When orthorhombic Ir₂PtCuAl₄ (C222) is calculated with MACE-MPA-0 (machine-learned potential), the B0 is 191 GPa.

When hexagonal KScTe₂ (P6₃/mmc) is calculated with BEEF-vdW, the B0 is 30 GPa.

We ran DFT-PBEsol on tetragonal Ni₂AgGa (I4/mmm) and found that its B0 is 173 GPa.

When monoclinic Sr₂Ta₂O₇ (C2/m) is calculated with DFT-PBEsol, the B0 is 89 GPa.

When orthorhombic MgCd₂Pd₃Zn₂ (Immm) is calculated with PET-MAD-S 1.6 (machine-learned potential), the B0 is 104 GPa.

We ran SevenNet-l3i5 (machine-learned potential) on orthorhombic Y₂TiIn₂ (Immm) and found that its B0 is 63 GPa.

We ran DFT-PBEsol on tetragonal Ag₂ZnPbTe₄ (I4̄) and found that its B0 is 45 GPa.

When triclinic In₂AsPSe₈ (P1) is calculated with r2SCAN+D3(BJ), the B0 is 18 GPa.